Compound & Space group & Theory & Largest atomic moment [μB] & Magnetisation [T] & Size of the spin polarisation at Fermi level [%] & Lead of parallel spins over the best other order [meV per magnetic atom] \\
\hline
trigonal Zr-Cr-Pd compound Zr2CrPd3 & P-3m1, #164 & GGA-PBE & 3.25 & 0.38 & 16 & 19 \\